DFT results

With HSE06 (partly with r2SCAN force constants) + T-matrix and Boltzmann transport, we obtain for Br on C's site in 3C-SiC [F-43m] (charge +1, no free-carrier scattering, 1e20 defects/cm³) (remark: the same calculation in r2SCAN missed its lab check on dopants that give free carriers; the defect's scattering is probably a little low; may not be converged in the phonon mesh; from a small supercell, whose images affect the defect strongly) a lattice thermal conductivity at 300 K (free paths limited by boundaries to 20 nm) of 29.5 W/(m K), a lattice thermal conductivity at 300 K (free paths limited by boundaries to 100 nm) of 61.6 W/(m K) and a lattice thermal conductivity at 300 K (free paths limited by boundaries to 1000 nm) of 96.1 W/(m K).